Al4Co [I4/m], (001) face, 7.5 Å thick film by optB88-vdW (remark: doubtful: it includes the strain energy of another functional's geometry) => surface energy 0.9 J/m²